Simulation summary

transition-state theory on r2SCAN+rVV10 predicts that the reaction PH3 → PH2* + H* (with the H going to the surface's O, opening one of the surface's Si-O bonds) on dried amorphous SiO2, with strained, exposed Si and 1.4 free OH per nm² (1.45 nm² cell, gas at 10 Pa) (remark: this method missed its lab check on sticking probabilities; one patch of a glass that a learned potential made; the slab has a lower form) has an Arrhenius Ea of the reaction from the adsorbed state at 250 °C of 0.94 eV, a log10 A (s⁻¹), reaction from the adsorbed state, 250 °C of 12.3, a log10 k_fwd (k_fwd in s⁻¹, adsorbed reactant) at 250 °C of 3.2, a decadic logarithm of the reverse reaction rate constant, k in s⁻¹, at 250 °C of -1.5 and a log10(r_fwd / s⁻¹) per site at 250 °C, reverse reaction neglected of -2.7.